CuAg3Zn2Zr2Se8 (C2) by DFT-PBEsol -> directional harmonic mean hole mass ⟨1/mh*⟩⁻¹ 0.922 m0, median optical transition energy 3.456 eV, mixing enthalpy with respect to Fmm2 Cu2ZnZrSe4 and Fmm2 Ag2ZnZrSe4 -2.074 meV per atom
SrS6 (#15) by DFT-PBEsol -> directional harmonic mean hole mass ⟨1/mh*⟩⁻¹ 0.690 m0, arithmetic mean of the Voigt and Reuss shear moduli 9.52 GPa, Young's modulus (Voigt–Reuss–Hill average) 23.49 GPa, ω_max(Γ) of the simulation cell 459.4 cm^-1, polycrystalline Poisson's ratio ν (Hill average) 0.234, longitudinal acoustic velocity (polycrystalline average) 3.191 km s⁻¹
Cs4Ca4AsPSb2 (I4mm) by DFT-r2SCAN (remark: doubtful) -> directional harmonic mean hole mass ⟨1/mh*⟩⁻¹ 1.696 m0
ScGaSi2O7 (C2) by DFT-r2SCAN -> directional harmonic mean hole mass ⟨1/mh*⟩⁻¹ 2.163 m0, arithmetic mean of the Voigt and Reuss shear moduli 79.06 GPa, Young's modulus (Voigt–Reuss–Hill average) 206.8 GPa, polycrystalline Poisson's ratio ν (Hill average) 0.308, longitudinal acoustic velocity (polycrystalline average) 8.518 km s⁻¹, polycrystalline transverse sound velocity 4.488 km s⁻¹
CdCa4O5 (#12) by DFT-PBEsol (remark: doubtful) -> directional harmonic mean hole mass ⟨1/mh*⟩⁻¹ 1.694 m0
CsNaMgO2 (#15) by DFT-PBEsol (remark: doubtful) -> directional harmonic mean hole mass ⟨1/mh*⟩⁻¹ 3.361 m0
yttrium orthoaluminate (YAlO3) (#62) by DFT-PBEsol -> directional harmonic mean hole mass ⟨1/mh*⟩⁻¹ 1.122 m0
ThOHCl (R-3m), sheet, 1 layer by r2SCAN+D3(BJ) (remark: doubtful) -> directional harmonic mean hole mass ⟨1/mh*⟩⁻¹ 1.572 m0
ordered ZnS0.8Se0.2 (#82) by DFT-r2SCAN -> directional harmonic mean hole mass ⟨1/mh*⟩⁻¹ 0.379 m0
In2Al3As4Sb (#44) by DFT-PBEsol -> directional harmonic mean hole mass ⟨1/mh*⟩⁻¹ 0.128 m0
ZrP2O6F2 (#164) by r2SCAN+D3(BJ) (remark: doubtful) -> directional harmonic mean hole mass ⟨1/mh*⟩⁻¹ 2.215 m0
NaBa4Ta3O12 (#229) by DFT-r2SCAN (remark: doubtful) -> directional harmonic mean hole mass ⟨1/mh*⟩⁻¹ 3.416 m0
InAlGa2P3As (#6) by DFT-r2SCAN -> directional harmonic mean hole mass ⟨1/mh*⟩⁻¹ 0.268 m0, arithmetic mean of the Voigt and Reuss shear moduli 46.29 GPa, Young's modulus (Voigt–Reuss–Hill average) 116.3 GPa, mixing enthalpy with respect to Pm InGa3P3As and Pm InAl3P3As -0.987 meV per atom, polycrystalline Poisson's ratio ν (Hill average) 0.256, HV (empirical estimate) 6.989 GPa
BiSb5SeTe8 (#8) by mBEEF -> directional harmonic mean hole mass ⟨1/mh*⟩⁻¹ 0.181 m0
PtSe2Br2 (#12) by r2SCAN+D3(BJ) (remark: doubtful) -> directional harmonic mean hole mass ⟨1/mh*⟩⁻¹ 0.762 m0
Ca3SnSe4 (#221) by DFT-PBEsol (remark: doubtful: the gap is so narrow that the bands may be inverted) -> directional harmonic mean hole mass ⟨1/mh*⟩⁻¹ 0.024 m0
Li2SnS2O (#1) by DFT-PBEsol -> directional harmonic mean hole mass ⟨1/mh*⟩⁻¹ 1.150 m0, mixing enthalpy with respect to Cmc21 Li2SnO3 and Cmc21 Li2SnS3 23.85 meV per atom
ordered GaTe0.5S0.5 (#12), free-standing 2D crystal, N = 2 layers by PBEsol+D3(BJ) -> directional harmonic mean hole mass ⟨1/mh*⟩⁻¹ 2.306 m0
KHg2AlS4 (#23) by DFT-PBEsol -> directional harmonic mean hole mass ⟨1/mh*⟩⁻¹ 1.386 m0, arithmetic mean of the Voigt and Reuss shear moduli 12.21 GPa, Young's modulus (Voigt–Reuss–Hill average) 31.45 GPa, polycrystalline Poisson's ratio ν (Hill average) 0.288, longitudinal acoustic velocity (polycrystalline average) 2.896 km s⁻¹
ordered SrTe2.5Se0.5 (#35) by DFT-r2SCAN -> directional harmonic mean hole mass ⟨1/mh*⟩⁻¹ 1.045 m0, median optical transition energy 3.123 eV, mixing enthalpy with respect to P-421m SrTe3 and P-421m SrSe3 31.51 meV per atom
K2RbTlCd2Si2S8 (#16) by DFT-PBEsol -> directional harmonic mean hole mass ⟨1/mh*⟩⁻¹ 1.817 m0, ω_max(Γ) of the simulation cell 496.1 cm^-1
Pb2SnSeTe2 (#156) by DFT-PBEsol (remark: doubtful: the gap is so narrow that the bands may be inverted) -> directional harmonic mean hole mass ⟨1/mh*⟩⁻¹ 0.073 m0
Cd3Zn2TeSe4 (#8) by DFT-PBEsol (remark: doubtful) -> directional harmonic mean hole mass ⟨1/mh*⟩⁻¹ 0.155 m0
BeZn3Te2S2 (#35) by DFT-PBEsol (remark: doubtful) -> directional harmonic mean hole mass ⟨1/mh*⟩⁻¹ 0.310 m0